| crystal | system | functional | remark | stable defect charge at E_F − E_V = 0, with E_V that of a-HfO2 [e] | q at E_F = E_CBM of amorphous HfO2 [e] |
|---|---|---|---|---|---|
| oxygen vacancy with incorporated nitrogen near the interface between amorphous HfO2 and the amorphous SiO2 beneath it | a-SiO2 side of interface 1, d = 0.8 Å | HISS | one site in one model; shallow levels aren't counted | 1 | -1 |